1. ordered Zr₀.₄Ti₀.₆N (R3̄m), biaxial ε∥ = +3%, (0001) plane: PBEsol volume per atom 11 A^3/atom
2. GeSi7 (Pmm2): PBE (remark: doubtful) electron band mass 0.34 mₑ
3. PbZnSe₂ (R3̄m): PBEsol (remark: without LO-TO splitting) highest optical phonon frequency at Γ 163 cm⁻¹
4. CdPbSeTe (P3m1): PBE (remark: without LO-TO splitting) highest optical phonon frequency at Γ 156 cm⁻¹
5. Zr₂VRu₃Si₃ (Amm2): PBEsol density of states N(E) averaged over approximately EF ± 0.2 eV 0.631 states/eV per atom, spin polarization near the Fermi level 14.49 %, maximum site-projected spin moment 0.826 Bohr magnetons
6. RbGaCuP₂ (P4̄m2): LDA (remark: doubtful) density of states N(E) averaged over approximately EF ± 0.2 eV 0.216 states/eV per atom
7. NaBiTe₂ (P4/mmm): LDA density of states N(E) averaged over approximately EF ± 0.2 eV 0.257 states/eV per atom
8. Sn₂TiTaO₆ (Pmm2), biaxially strained by +2% in the (001) plane, cell otherwise fixed: r2SCAN density of states N(E) averaged over approximately EF ± 0.2 eV 0.264 states/eV per atom, energy relative to the unstrained structure 9.900 meV atom⁻¹, half-trace of the in-plane stress tensor (compression negative) 6.216 GPa